DFT-r2SCAN gives Bi3Sb2Se2 (C2/m) (lattice parameters set to Bi3Sb2Te2 values) an avg. NN distance r_NN of 2.876 Å and a ⟨d_NN⟩ (Se site, 5-fold coordination) of 3.255 Å.
evGW0@r2SCAN predicts that Bi2CN2O2 (P-3m1) has a calculated E_g (direct) of 3.230 eV and a median energy of optical excitations of 6.427 eV.
DFT-PBEsol gives BaVO3 (P21/m) (on the lattice of SrVO3) an incompressibility of 109 GPa.
DFT-PBEsol predicts that anti-Ruddlesden–Popper Ca4As2O ((100) in-plane biaxial strain of +1.5%) has an electron effective mass of 0.26 m_0.